Calculated properties

Ba2AuAt (R-3m) | r2SCAN+rVV10 | magnitude of the Au quadrupole coupling constant 15.7 MHz | Au NQR frequency ν_NQR (highest line) 7.87 MHz
Sr8NiAu2 (C2/m) | DFT (r2SCAN) | magnitude of the Au quadrupole coupling constant 144 MHz | Au NQR frequency ν_NQR (highest line) 73.6 MHz
LaNbSi (P4/nmm) | DFT (r2SCAN) | magnitude of the Nb quadrupole coupling constant 7.22 MHz | Nb NQR frequency ν_NQR (highest line) 1.20 MHz | EFG tensor eigenvalue V_zz for Si -0.21 ×10²¹ V/m² | Si-site field-gradient asymmetry parameter 0.01
Ba3Lu2IrO9 (P-3m1) | DFT (r2SCAN) | magnitude of the Ir quadrupole coupling constant 31.4 MHz | Ir NQR frequency ν_NQR (highest line) 16.1 MHz